First-principles data

## the reaction RhCl(CO)2* + O* → RhCl(CO)* + CO2* on Rh(111) precovered with 9.9 O per nm², 1.01 nm² cell
r²SCAN+rVV10//rev-vdW-DF2 results
remark: the same calculation in rev-vdW-DF2 missed its lab check on clean surfaces' barriers; the layer rearranges into a higher form than its reference, and a lower one may exist; the search may have missed a lower arrangement of the layer; the barrier may be too low, as DFT didn't follow the whole path; DFT didn't follow the whole path; the slab's lower magnetic state isn't used
activation energy relative to the separately adsorbed reactants: 1.44 eV